Computed values

Calculations on Zr diffusion along the Cu(111)/Al-terminated α-Al2O3(0001) coincidence interface (commensurate 13:4 interface supercell, rotated 13.9°, Al2O3 strained -4.2%/-4.2%) with RPBE (remark: the same calculation in r2SCAN missed its lab check; an idealized interface; metastable, as the host can rebuild around the defect; the cell's two interfaces act on each other across the thin layer) yield an energy barrier for Zr interstitial or interstitialcy migration along [-101] of 1.36 eV and an energy barrier for Zr interstitial or interstitialcy migration along [1-21] of 1.36 eV.